Calculated properties

According to GGA-PBEsol, Nb2CuAl (Pmmm) (-0.5% biaxial strain in the (001) plane) (remark: doubtful) has a mean Fermi velocity of 3.586 10⁵ m/s.
According to GGA-PBEsol, body-centered cubic platinum has a mean Fermi velocity of 6.756 10⁵ m/s.
At the r²SCAN level, L12 Pd3Au ((110)-plane biaxial strain: +2%, cell clamped out of plane) (remark: doubtful) shows a mean Fermi velocity of 2.595 10⁵ m/s.
According to GGA-PBEsol, Ba1 Sc2 Zr1 (P-6m2, #187) (remark: doubtful) has a mean Fermi velocity of 2.114 10⁵ m/s.
According to WC, YTl3 (Pm-3m) (on the lattice of YIn3) (remark: doubtful) has a mean Fermi velocity of 7.733 10⁵ m/s.
At the PBE+SOC level, Ag1 Li1 (Pm-3m, #221) (in the MgAg lattice) (remark: doubtful) shows a mean Fermi velocity of 9.042 10⁵ m/s.
According to revPBE, Mg1 Pb1 (Pmma, #51) ((001)-plane biaxial strain: -1.5%) has a mean Fermi velocity of 11.46 10⁵ m/s.
At the rev-vdW-DF2 level, Al1 Ga1 N1 Sb1 (R3m, #160) (remark: doubtful) shows a mean Fermi velocity of 11.24 10⁵ m/s.
According to GGA-PBE, L10 NiCu (P4/mmm, #123) has a mean Fermi velocity of 2.906 10⁵ m/s.
According to GGA-PBEsol, Al1 Cd1 (R-3m, #166) (remark: doubtful) has a mean Fermi velocity of 14.59 10⁵ m/s.
At the WC level, C2 Mo1 Si1 (P3m1, #156) ((10-10)-plane biaxial strain: +2%) shows a mean Fermi velocity of 3.449 10⁵ m/s.
At the GGA-PBE level, L12 NaPb3 (remark: doubtful) shows a mean Fermi velocity of 5.768 10⁵ m/s.
At the LDA level, CuInAg (I4mm) (remark: doubtful) shows a mean Fermi velocity of 11.76 10⁵ m/s.
According to vdW-DF2, mercury sulfide (Cmcm, #63) (in the PbS lattice) has a mean Fermi velocity of 2.666 10⁵ m/s.
According to WC, CuIn (Pm-3m) (remark: doubtful) has a mean Fermi velocity of 11.66 10⁵ m/s.
According to GGA-PBEsol, ordered EuS0.5Se0.5 (R-3m, #166) has a mean Fermi velocity of 1.526 10⁵ m/s and a largest spin moment on one atom of 6.718 μB.
According to GGA-PBE, AgInTe2 (R3m) (remark: doubtful) has a mean Fermi velocity of 3.269 10⁵ m/s.
At the SCAN level, L12 ZrAl3 (Pm-3m) (remark: doubtful) shows a mean Fermi velocity of 7.449 10⁵ m/s.
At the LDA level, LiCdAuSn (F-43m) (on the lattice of LiInAuSn) (remark: doubtful) shows a mean Fermi velocity of 9.991 10⁵ m/s.
At the GGA-PBE level, ZnAg3 (Cmmm) shows a mean Fermi velocity of 10.49 10⁵ m/s, a shear modulus (Hill average) of 27.13 GPa, a Young's modulus (Hill average) of 74.00 GPa, a Poisson's ratio (Hill average) of 0.364, a longitudinal speed of sound in a polycrystal of 3.667 km/s and a transverse speed of sound in a polycrystal of 1.696 km/s.
According to r²SCAN, Ti2Ag (I4/mmm) (on the lattice of Zr2Ag) has a mean Fermi velocity of 3.287 10⁵ m/s.
At the revTPSS level, Mg2 Pd1 Zn1 (P4/mmm, #123) (-0.5% [001] uniaxial strain) (remark: doubtful) shows a mean Fermi velocity of 9.776 10⁵ m/s.
According to GGA-PBE, terbium nitride (Fm-3m, #225) has a mean Fermi velocity of 0.864 10⁵ m/s, a shear modulus (Hill average) of 111.8 GPa, a Young's modulus (Hill average) of 266.3 GPa, an elastic constant C11 of 294.4 GPa, an elastic constant C12 of 67.80 GPa and an elastic constant C44 of 110.9 GPa.
At the GGA-PBE level, hexagonal close-packed zinc (+2% [0001] uniaxial strain) (remark: doubtful) shows a mean Fermi velocity of 14.51 10⁵ m/s.